Calculated properties

| crystal | symmetry | case | theory | remark | result |
|---|---|---|---|---|---|
| amorphous In-Zn-O with In:Zn = 1:1 | - | In atom (bonded to 5 O; to 6 O without the defect; 2.35 Å from the defect) at an O vacancy with one H 3.6 Å away (charge -1; as H on metal; the missing O was bonded to 1 In and 3 Zn; the metals nearest to the vacant site are In at 2.0 Å, Zn at 2.1 Å, In at 2.4 Å, In at 2.6 Å and Zn at 3.1 Å) | HSE06 on r2SCAN geometries | such values missed their lab check, which had only other elements; a learned potential made the glass; it may ionize in a larger cell; metals trap two of the electrons, and in HSE06 such forms are almost never as stable as charge +1 | quadrupole coupling C_Q of ¹¹⁵In 231 MHz |
| galena (PbS) | Fm-3m | B on Pb's site | DD-RSH-CAM + a hydrogenic model with r2SCAN's band mass | spin-orbit coupling matters here, and is left out; this method missed its lab check | transition level above valence band (+1/0) 0.59 eV; transition level below conduction band (+1/0) 0.00 eV |
| the reaction MoO2Br2* → MoO2Br* + Br* on Mo(110) precovered with 23.2 B per nm² | - | 1.12 nm² cell | harmonic transition-state theory on RPBE//rev-vdW-DF2 | the saddle has no imaginary mode on a rigid slab; may be too fast, as any rise to the separated fragments isn't counted | log10 of the reaction probability per collision from the gas (300 °C) -3.4 |
| an O vacancy with added H near the interface of monoclinic HfO2(001) on amorphous SiO2 | - | 0.5 Å into the monoclinic HfO2 from interface 2 | HSE | one site in one model; includes a wider rearrangement of the stack; the passivant doesn't stay bonded at the defect; its depth differs with its charge; not checked against measurements | binding energy (positive if bound) relative to a free H atom (charge +2 before and after) 2.26 eV; binding energy (positive if bound) relative to a free H atom (Fermi level at the VBM of monoclinic HfO2) 5.37 eV |
| amorphous indium gallium zinc oxide with an atomic ratio of In:Ga:Zn = 3:1:1 | - | O atom (bonded to 3 In and 1 Zn; 3.37 Å from the defect) at an O vacancy (charge +2; the missing O was bonded to 3 In and 1 Zn; nearest metals Zn at 2.1 Å, In at 2.3 Å, In at 2.4 Å, In at 2.6 Å and Ga at 3.8 Å) | r²SCAN | such values missed their lab check; a learned potential made the glass | quadrupole coupling C_Q of ¹⁷O -2.12 MHz; field-gradient asymmetry η 0.73 |
| amorphous SiO2 with 4.1 F per nm² | - | etch step (*O)2SiF2 + H(g) → (*O)SiHF2 + *O• (H• breaking the Si-O back bond, from the Si side), at a site with one Si that starts bonded to F at 1.56, F at 1.58, O at 1.60 and O at 1.61 Å, whose 1.60 Å bond breaks, 1.45 nm² cell | HSE06-D3(BJ)//r2SCAN+rVV10 with a CCSD(T) cluster correction | not checked against measurements; one patch of a glass that a learned potential made; one site of one small amorphous model; the surface is metastable, as it has a lower form | adsorption energy before reaction (negative if bound) -0.04 eV |
| TiN(001)/amorphous Ta$_{2}$O$_{5}$/TiN(001) with an excess of 5.2 O atoms nm⁻² | - | added O atom (bonded to 2 Ti at 1.82 to 1.95 Å and 1 Ta at 2.18 Å; 1.8 Å into the amorphous Ta2O5 from the electrode's outer plane) at interstitial O (1.8 Å into the amorphous Ta2O5 from the electrode's outer plane) in a stack | LAK ΔSCF on r2SCAN geometries | atoms' shifts narrowly missed their lab check; one small model of the interface; includes a wider rearrangement of the stack; the shift's zero is unsure by a few tenths of an eV | core-level O 1s binding-energy shift (relative to the mean line 3 to 5.5 Å from the metal in the amorphous Ta2O5 without the defect) -0.59 eV |
| cubic diamond (C) | - | Ru hopping between interstitial positions, path: the lowest for long-range travel, charge 0 | r²SCAN | a change of spin could lower the barrier; a rival form or path lies close; this method missed its lab check | lowest principal value of the saddle's elastic dipole less the ground state's orientation average (positive if it expands the crystal) -26.3 eV; middle principal value of the saddle's elastic dipole less the ground state's orientation average (positive if it expands the crystal) 8.4 eV; highest principal value of the saddle's elastic dipole less the ground state's orientation average (positive if it expands the crystal) 25.8 eV |
| GaAlAs2 (P-4m2) with C on 1.56% of the As sites (3.4×10²⁰ cm⁻³) | - | ordered alloy, periodic array of neutral dopants, at the undoped r2SCAN lattice, site symmetry mm2 | r²SCAN | not checked against measurements | mean nearest-neighbor distance of C 2.040 Å; shortest nearest-neighbor distance of C 2.020 Å; longest nearest-neighbor distance of C 2.060 Å; displacement of C from the lattice site 0.03 Å; mean nearest-neighbor distance of the replaced atom in the undoped host 2.457 Å |
| a-InGaZnO$_{4}$ cooled at a rate of 3 × 10¹² K/s | - | O atom (bonded to 3 In and 1 Zn; 3.21 Å from the defect) at an O vacancy (charge 0; the missing O was bonded to 1 In, 1 Ga and 1 Zn; nearest metals Ga at 1.6 Å, Zn at 1.6 Å, In at 1.9 Å, Ga at 3.5 Å and Ga at 3.6 Å) | r²SCAN | such values missed their lab check; a learned potential made the glass | quadrupole coupling C_Q of ¹⁷O 2.71 MHz; field-gradient asymmetry η 0.73 |
| 4H-SiC | P6$_{3}$mc | F–vacancy complex ($\mathrm{F_{C}}$–$\mathrm{Va_{Si}}$), 4H polytype, charge state 0, C1 symmetry, close to Cs | HSE06 at r2SCAN's lattice | - | mean distance from F to 2 Si neighbours (for the defect's F) 1.913 Å |
| *CHCHCHCHCH → *CHCHCHCH + *CH on the Al-terminated (10$\bar{1}$1) facet of Ni$_{2}$Al$_{3}$ | - | - | RPBE//rev-vdW-DF2 | - | activation barrier from the adsorbed reactant 0.75 eV |
| zinc-blende SiGe | - | Hg dopant on a Si site, an ordered alloy, charge +1, spin 3/2, about Td symmetry, nucleus: Si with 4 Ge at 2.40 Å, 6.8 Å from the atom with the most spin, mean of 12 alike, the lower in isotropic coupling's size of 2 such | DD-PBE0 on HSE06 geometries | the ground state is unsure; probably depends on the cell's size; sensitive to the k-mesh; the isotropic part lacks core polarization | isotropic ²⁹Si hyperfine coupling a 0.30 MHz; axial ²⁹Si hyperfine coupling b (A∥ = a + 2b) -0.16 MHz |
| Cu at the coincidence interface of Ir(111) with O-terminated α-quartz SiO2(0001) | - | one solute atom per 0.83 nm², matched at 13:4 surface cells, rotated by 13.9°, SiO2 strained by -0.4% and -0.4% | GGA-PBEsol | not checked against measurements; an idealized interface, with no sites tried inside the SiO2; the partner has distorted; may depend strongly on the coverage | segregation energy from a substitutional site in bulk Ir (negative if bound) (most stable site) -0.72 eV |
| wurtzite ZnO | P63mc | Ag on Zn's site next to a vacancy of Zn, charge 0, spin 1/2, about Cs symmetry, nucleus: Zn with 4 O at 1.97 to 1.98 Å, 2.99 Å from the atom with the most spin | DD-PBE0 on HSE06 geometries | the isotropic part lacks core polarization | isotropic ⁶⁷Zn hyperfine coupling a -3.90 MHz; axial ⁶⁷Zn hyperfine coupling b (A∥ = a + 2b) 0.07 MHz |
| reaction Zr(N(CH3)2)* → Zr(CH3NCH2)* + H* on Al-terminated D023-ZrAl3(110) | - | - | optB88-vdW//rev-vdW-DF2 | the same calculation in rev-vdW-DF2 missed its lab check; the barrier may be too low, as DFT didn't follow the whole path | activation barrier from the adsorbed reactant 0.84 eV |